Computed values

gas-phase ion-pair formation e⁻ + Ti(OMe) → Ti⁺ + OCH3⁻ + e⁻ / CCSD(T)//ωB97X-D3(BJ) (remark: not checked against measurements; a ground state's spin is unsure) / reaction threshold energy from thermochemistry at 0 K: 9.43 eV
the gas-phase dissociative electron attachment e⁻ + TiOCl2 → TiOCl + Cl⁻ / B2GP-PLYP-D3(BJ)//ωB97X-D3(BJ) (remark: not checked against measurements) / reaction threshold energy from thermochemistry at 0 K: 1.23 eV
dissociative ionization of gas-phase AlHCl2 by electron impact to give AlHCl⁺ + Cl + 2e⁻ / CCSD(T)//ωB97X-D3(BJ) (remark: not checked against measurements) / reaction threshold energy from thermochemistry at 0 K: 12.48 eV
the gas-phase dissociative ionization e⁻ + SbH3 → SbH2⁺ + H + 2 e⁻ / r2SCAN-D4//ωB97X-D3(BJ) (remark: not checked against measurements) / reaction threshold energy from thermochemistry at 0 K: 11.60 eV
gas-phase ion-pair formation e⁻ + Hf(NMe2)3(OH) → Hf(NMe2)2(OH)⁺ + NMe2⁻ + e⁻ / PBE0-D3(BJ)//ωB97X-D3(BJ) (remark: not checked against measurements) / reaction threshold energy from thermochemistry at 0 K: 9.09 eV
gas-phase dissociative electron attachment e⁻ + BMe2(StBu) → BMe2 + StBu⁻ / PBE0-D3(BJ)//ωB97X-D3(BJ) (remark: not checked against measurements) / reaction threshold energy from thermochemistry at 0 K: 2.49 eV
gas-phase ion-pair formation e⁻ + GeMe3(dmae) → GeMe3⁻ + dmae⁺ (rearranged) + e⁻, dmae: 2-dimethylaminoethoxo / PBE0-D3(BJ)//ωB97X-D3(BJ) (remark: not checked against measurements) / reaction threshold energy from thermochemistry at 0 K: 7.68 eV
I⁺ fragment ion production via e⁻ + SnI3 → SnI2 + I⁺ + 2e⁻ in the gas phase / ωB97M-V//ωB97X-D3(BJ) (remark: not checked against measurements) / reaction threshold energy from thermochemistry at 0 K: 11.28 eV
the gas-phase ion-pair formation e⁻ + V(NH2) → V⁺ + NH2⁻ + e⁻ / ωB97M-V//ωB97X-D3(BJ) (remark: not checked against measurements) / reaction threshold energy from thermochemistry at 0 K: 9.28 eV
gas-phase dissociative ionization e⁻ + W(OMe)2 → W(OMe) + OCH3⁺ (rearranged) + 2 e⁻ / B2GP-PLYP-D3(BJ)//ωB97X-D3(BJ) (remark: not checked against measurements; a ground state's spin is unsure) / reaction threshold energy from thermochemistry at 0 K: 12.55 eV
gas-phase dissociative ionization e⁻ + BMe(NEtMe) → B(NEtMe)⁺ + CH3 + 2 e⁻ / B2GP-PLYP-D3(BJ)//ωB97X-D3(BJ) (remark: not checked against measurements) / reaction threshold energy from thermochemistry at 0 K: 10.88 eV
Ni(CO)2⁻ + C2H4⁺ ion-pair channel of gas-phase Ni(C2H4)(CO)2 under electron impact / B2GP-PLYP-D3(BJ)//ωB97X-D3(BJ) (remark: not checked against measurements; the double hybrid and the other functionals disagree; spin-contaminated) / reaction threshold energy from thermochemistry at 0 K: 13.13 eV
gas-phase dissociative electron attachment e⁻ + AlH(OSiMe3) → AlH + OSiMe3⁻ / ωB97M-V//ωB97X-D3(BJ) (remark: not checked against measurements) / reaction threshold energy from thermochemistry at 0 K: 1.21 eV
gas-phase dissociative electron attachment e⁻ + GaMe2(CH2SiMe3) → GaMe(CH2SiMe3)⁻ + CH3 / PBE0-D3(BJ)//ωB97X-D3(BJ) (remark: not checked against measurements) / reaction threshold energy from thermochemistry at 0 K: 2.06 eV
gas-phase dissociative electron attachment e⁻ + YEtCl2 → YCl2 + C2H5⁻ / r2SCAN-D4//ωB97X-D3(BJ) (remark: not checked against measurements) / reaction threshold energy from thermochemistry at 0 K: 3.07 eV
dissociative electron capture by gaseous Ti(SiCl3)Cl3 to give Ti(SiCl3)Cl2⁻ and atomic chlorine / ωB97M-V//ωB97X-D3(BJ) (remark: not checked against measurements) / reaction threshold energy from thermochemistry at 0 K: 1.09 eV
the gas-phase dissociative ionization e⁻ + TiH(NHMe)3 → TiH(NHMe)2 + NHMe⁺ (rearranged) + 2 e⁻ / PBE0-D3(BJ)//ωB97X-D3(BJ) (remark: not checked against measurements) / reaction threshold energy from thermochemistry at 0 K: 9.60 eV
gas-phase dissociative electron attachment e⁻ + Sc(MeCp) → Sc + MeCp⁻ / ωB97M-V//ωB97X-D3(BJ) (remark: not checked against measurements) / reaction threshold energy from thermochemistry at 0 K: 1.71 eV
the gas-phase ion-pair formation e⁻ + AlMe3(NCMe) → AlMe3⁻ + MeCN⁺ + e⁻, NCMe: acetonitrile / B2GP-PLYP-D3(BJ)//ωB97X-D3(BJ) (remark: not checked against measurements) / reaction threshold energy from thermochemistry at 0 K: 12.92 eV
the gas-phase dissociative electron attachment e⁻ + C2F3Br → CF2CBr⁻ + F, parent molecule: bromotrifluoroethylene / B2GP-PLYP-D3(BJ)//ωB97X-D3(BJ) (remark: not checked against measurements) / reaction threshold energy from thermochemistry at 0 K: 2.42 eV
gas-phase dissociative ionization e⁻ + LaMeCl2 → LaCl2⁺ + CH3 + 2 e⁻ / PBE0-D3(BJ)//ωB97X-D3(BJ) (remark: not checked against measurements) / reaction threshold energy from thermochemistry at 0 K: 8.64 eV
electron-induced dipolar dissociation of gaseous MoClBr into Cl⁻ and MoBr⁺ / B2GP-PLYP-D3(BJ)//ωB97X-D3(BJ) (remark: not checked against measurements) / reaction threshold energy from thermochemistry at 0 K: 8.39 eV
the gas-phase dissociative ionization e⁻ + HfCl2(OMe) → HfCl2⁺ + OCH3 + 2 e⁻ / ωB97M-V//ωB97X-D3(BJ) (remark: not checked against measurements) / reaction threshold energy from thermochemistry at 0 K: 12.74 eV
gas-phase dissociative electron attachment e⁻ + MoCp2(OH) → MoCp(OH) + Cp⁻ / r2SCAN-D4//ωB97X-D3(BJ) (remark: not checked against measurements) / reaction threshold energy from thermochemistry at 0 K: 1.40 eV